compound  system  functional  remark  result
hydroxylated monoclinic HfO2(-111) surface with terminal and bridging OH densities of 2.3 and 2.3 nm⁻², respectively  reaction O-W(NtBu)2(NMe2)* + H2O → O-W(NtBu)2(OH)* + HNMe2 (co-reactant's ligand exchange; following O-H* + W(NtBu)2(NMe2)2 → O-W(NtBu)2(NMe2)* + HNMe2; the grafted W is bonded to two O of the surface), 1.31 nm² surface cell  rev-vdW-DF2//r²SCAN+rVV10  r2SCAN+rVV10 missed its lab check on barriers; a higher saddle may lie on the way; the barrier may be largely the molecule's release from another site  activation barrier relative to the adsorbed state 1.96 eV; relative energy of the transition state (zero = separated reactants) 0.81 eV; backward barrier from the adsorbed products 1.72 eV
clean AlN(11-20)  reaction C3H8(g) → CH(CH3)2* + H* (dissociative adsorption; CH(CH3)2 goes to the Al atom and H to the N atom) at two bonded surface atoms (bare Al and bare N), 1.07 nm² cell  HSE06-D3(BJ)//r²SCAN+rVV10  r2SCAN+rVV10 missed its lab check on barriers  energy barrier relative to the adsorbed reactants 1.50 eV; transition state energy ETS referenced to the non-interacting reactants 0.85 eV; reverse barrier 1.57 eV; overall ΔE‡ (greatest rise from any state to any that follows it) 1.50 eV
amorphous phase of TiSi2O6  reaction Si-O + NH3 → Si-NH2 + H-O of one molecule with one Si-O bond, at the bond with the most stable TS found  r²SCAN on r²SCAN+rVV10 geometries  barely checked against measurements; a learned potential made the glass; probably about 0.2 eV too low, to judge by coupled cluster on molecules; the search is unsure in glasses with a metal; includes the molecule's move from another atom, where it may react more easily  E_act with respect to the molecule's most favorable state next to the bond 1.05 eV
hydroxylated α-Al2O3(0001), with 15.3 bridging OH per nm²  reaction O-H* + Al(iBu)3 → O-Al(iBu)2* + isobutane (first ligand exchange), 1.37 nm² supercell  r²SCAN+rVV10  this method missed its lab check on barriers  energy barrier relative to the adsorbed reactants 0.81 eV; transition state energy ETS referenced to the non-interacting reactants -1.03 eV; backward activation energy from the adsorbed product complex 2.31 eV; overall activation energy (maximum energy increase from any state to any later state, including desorption) 0.81 eV
hydroxylated (101) surface of α-cristobalite SiO2, 4.9 OH nm⁻², all single silanols  reaction O-SbCl2* + Sb(SiMe3)3 → O-SbCl(Sb(SiMe3)2)* + SiMe3Cl (ligand swap with a co-reactant; following O-H* + SbCl3 → O-SbCl2* + HCl; the grafted Sb is bonded to one O of the surface), 1.63 nm² surface cell  r²SCAN+rVV10  not checked against measurements  activation barrier relative to the adsorbed state 0.92 eV; relative energy of the transition state (zero = separated reactants) -0.16 eV; backward barrier from the adsorbed products 1.52 eV; overall activation energy, largest rise from any state to a later one, with desorption included 0.92 eV
clean (110) surface of InAs  etch step *InBr2 + Br2(g) → *InBr2-Br + Br (on 1 As), where Br is shared with In (Br2 splitting its Br-Br bond; once the site has reacted with 2 Br2), 1.57 nm² surface cell  RPBE//r²SCAN+rVV10  not checked against measurements; a higher saddle may lie on the way; a lower path may exist; the saddle covers only a later part of the step; the saddle may be that of another motion  activation barrier relative to the initial state 0.54 eV; apparent activation barrier relative to the separated reactants -0.19 eV
(001)-(2×1) surface of Ge, clean away from the reaction site  reaction H* + H* → H2(g) (recombinative desorption) at facing atoms of two dimer rows (Ge-H and Sn-H), 2.56 nm² surface cell  HSE06-D3(BJ)//r²SCAN+rVV10  r2SCAN+rVV10 missed its lab check on barriers  reaction barrier 1.59 eV; backward barrier from the adsorbed products 1.17 eV
OH-covered bixbyite In2O3(111), bridging OH site density 3.4 per nm²  reaction O-SnBr3* + H2O → O-SnBr2(OH)* + HBr (co-reactant's ligand exchange; following O-H* + SnBr4 → O-SnBr3* + HBr; the grafted Sn is bonded to one O and one OH of the surface), 1.78 nm² surface cell  HSE06-D3(BJ)//r²SCAN+rVV10  r2SCAN+rVV10 missed its lab check on barriers; a higher saddle may lie on the way; a lower path may exist; the barrier may be largely the molecule's release from another site  activation barrier relative to the adsorbed state 1.57 eV; relative energy of the transition state (zero = separated reactants) 0.54 eV; backward barrier from the adsorbed products 0.08 eV; overall activation energy, largest rise from any state to a later one, with desorption included 1.86 eV
Si(001)-(2×1) with SB steps having rebonded edges and H passivation away from the reaction site  reaction Cl* + H* → HCl(g) (recombinative desorption) at the two atoms of the upper terrace's last dimer (Si-Cl and Ge-H), 4.73 nm² surface cell  RPBE//r²SCAN+rVV10  r2SCAN+rVV10 missed its lab check on barriers; no saddle was found  reaction barrier 2.05 eV
clean InN(000-1)-(2×2) surface with In adatoms  reaction H2(g) → H* + H* (dissociative adsorption; H goes to the N rest atom and H to the In adatom) at an adatom and the nearest rest atom (bare In and bare N), 1.30 nm² surface cell  RPBE//r²SCAN+rVV10  r2SCAN+rVV10 missed its lab check on barriers  activation barrier relative to the adsorbed state 0.37 eV; relative energy of the transition state (zero = separated reactants) 0.38 eV; reverse barrier 2.71 eV
otherwise clean AlSb(110) surface  reaction AsH3(g) + Cl* → AsH2* + HCl(g) (exchange with a surface group; the molecule's H atom bonds to the surface group's Cl atom, and the rest of the molecule stays on the surface) at a surface Al atom, neighbouring Sb atom carrying H, lateral cell area 1.61 nm²  rev-vdW-DF2//r²SCAN+rVV10  not checked against measurements; a lower path may exist; no saddle was found; the barrier may be largely the molecule's release from another site  activation barrier relative to the adsorbed state 1.96 eV
Si(111), with one H on each top Si atom  etch step (*Si)SiI3 + HF(g) → *SiH + SiI3F(g) (HF breaking the last Si-Si back bond), 1.15 nm² cell  RPBE//r²SCAN+rVV10  r2SCAN+rVV10 missed its lab check on barriers; a lower path may exist  activation barrier relative to the adsorbed reactants 1.95 eV; transition state energy ETS referenced to the free reactants 1.90 eV; backward barrier from the surface-bound products 3.29 eV